{"compound": "Rh-Ni-Al compound Rh₃NiAl₄", "space_group": "No. 123", "method": "HISS+SOC", "theoretical band gap [eV]": 0.00}